Computed values

According to DFT (r2SCAN), YNi4Sn intermetallic in Cmmm has a bulk modulus of 148 GPa.
According to r2SCAN+rVV10, K2NaZn4InF12 in Imm2 has a bulk modulus of 81 GPa.
At the DFT (r2SCAN) level, C15 ScNi2 shows a bulk modulus of 156 GPa.
According to r2SCAN+rVV10, Ir2Be intermetallic in P-3m1 has a bulk modulus of 294 GPa.
At the DFT (r2SCAN) level, Fe5Ge2B in I4/mcm shows a bulk modulus of 137 GPa.
At the r2SCAN+rVV10 level, Cs2MgCd2Te4 in Ibam shows a bulk modulus of 20 GPa.
At the DFT (r2SCAN) level, Y4Hf5N10 (yttrium hafnium nitride) in Cm shows a bulk modulus of 198 GPa.
According to DFT (r2SCAN), MnRuOsSn intermetallic in F-43m has a bulk modulus of 220 GPa.
According to r2SCAN+rVV10, CsNi9In2Sn5 intermetallic in P-6m2 has a bulk modulus of 48 GPa.
At the r2SCAN+rVV10 level, Rb4KCuO3 (rubidium potassium copper oxide) in Immm shows a bulk modulus of 30 GPa.
At the r2SCAN+rVV10 level, Mg2Hf3Se8 in P213 shows a bulk modulus of 51 GPa.
According to DFT (r2SCAN), Ti3ZnC (titanium zinc carbide) in Pm-3m has a bulk modulus of 160 GPa.